Calculated properties

Task: estimate the r2SCAN+rVV10 shifted to the HSE06 gap result for trigonal CsTlPaCl$_{6}$ in P$\bar{3}$1c.
Answer: n$_{∞}$ 1.71, electronic contribution to the dielectric constant 2.94, n at 589 nm 1.74, Δn(λ → ∞) 0.044, birefringence Δn at 589 nm 0.047 and constringence 37

Q: What does r2SCAN give for orthorhombic ordered Hf$_{2.5}$Ti$_{2.5}$Sn$_{3}$ in Amm2?
A: The 5p-projected electron count per Sn site in the occupied bands is 3.1 and the normalized first moment of the occupied Sn 5p projected density of states about E$_{F}$ is -3.11 eV.

Q: What does r2SCAN+rVV10 give for LiNpCl6 in C2/m?
A: The c-axis hole effective mass is 3.0 m0 and the effective mass of holes in the b direction is 30 m0.

Q: What does r2SCAN give for AgBi2InS5 in Cmc21?
A: The mean atoms-in-molecules (AIM) charge on Ag is 0.43 e, the mean atoms-in-molecules (AIM) charge on Bi is 1.32 e, the mean atoms-in-molecules (AIM) charge on In is 1.42 e and the mean atoms-in-molecules (AIM) charge on S is -0.90 e.

Task: estimate the r2SCAN result for orthorhombic ZrW$_{2}$O$_{8}$ in Pmn2$_{1}$.
Answer: mean atoms-in-molecules (AIM) charge on Zr 2.79 e, mean atoms-in-molecules (AIM) charge on W 3.03 e and mean atoms-in-molecules (AIM) charge on O -1.11 e

Q: What does r2SCAN give for cubic Lu$_{6}$Cu$_{23}$ in Fm$\bar{3}$m?
A: The C$_{abs}$/V of a small sphere in water (400–700 nm) is 23 μm²/μm³ and the C$_{abs}$/V of a small sphere in water (700–1350 nm) is 3.1 μm²/μm³.

Task: estimate the r2SCAN result for cubic ErP in Fm$\bar{3}$m.
Answer: K$_{0}$ 95 GPa

Task: estimate the r2SCAN result for monoclinic LaCuC in C2/m.
Answer: D(E$_{F}$) 0.56 per eV per atom